Computed values

r²SCAN+D4 run on BiSbTe3 [No. 11], free-standing 2D crystal, 1L nanosheet finished: E_vac − E_VBM = 5.31 eV
DFT-HSE06 run on double perovskite strontium aluminum niobate, P-for-O substitution, sublattice concentration 1/24 finished: theoretical largest gap near EF = 1.793 eV, theoretical energy separation between the highest filled and lowest empty states = 0.677 eV, net spin magnetic moment per cell = 1 μ_B, largest on-site spin moment = 0.330 μ_B
DFT-PBEsol run on Rh2Ir5Pt [C222] finished: longitudinal sound velocity vl (polycrystalline) = 5.593 km s⁻¹, aggregate shear-wave velocity VS = 3.210 km s⁻¹, elastic Debye temperature θD = 440.4 K
r²SCAN+SOC run on WNbS3Se, free-standing 2D crystal (remark: doubtful) finished: work function Φ = 6.00 eV
DFT-r2SCAN run on Al2Cs2As2O9 [No. 2], Sn-for-As substitution, sublattice concentration 1/8 (remark: doubtful: two programs disagree under PBEsol) finished: ΔE_sub = 2.57 eV
DFT-r2SCAN run on Al2Se2Te [I41md], Bi substituting for Se, 1 in 16 finished: lattice parameter along the a axis = 7.339 angstrom, unit cell dimension c = 10.93 angstrom, avg. dopant–NN distance (3 neighbors) = 2.786 angstrom, ΔV_atom/V_atom = 1.620 %
DFT-r2SCAN run on Pd2CoFe [No. 139], neutral antisite Co on the Fe sublattice, cell size N_atoms = 32 finished: N(E) within ~0.4 eV of EF = 0.572 states/eV per atom, spin polarization ratio near the Fermi energy = -55.53 %, net spin magnetic moment per cell = 46.43 μ_B, largest on-site spin moment = 3.380 μ_B
r²SCAN+rVV10 run on Cr4GeSe8 [No. 216], neutral antisite Se on the Cr sublattice, cell size N_atoms = 26 finished: N(E) within ~0.4 eV of EF = 0.146 states/eV per atom, spin polarization ratio near the Fermi energy = 19.12 %, net spin magnetic moment per cell = 20.2 μ_B, largest on-site spin moment = 2.991 μ_B